{"compound": "NiLaSb₂", "space_group": "P4/nmm", "system": "+0.5% equibiaxial strain in (110)", "method": "DFT (r2SCAN)", "average DOS within approximately ±0.2 eV of the Fermi level [states/eV per atom]": 0.628, "total energy per atom referenced to zero strain [meV per atom]": 0.461, "mean in-plane stress σ∥ (positive = tensile) [GPa]": 0.586}
{"compound": "SnV", "space_group": "P6/mmm", "method": "DFT (LDA)", "average DOS within approximately ±0.2 eV of the Fermi level [states/eV per atom]": 0.842}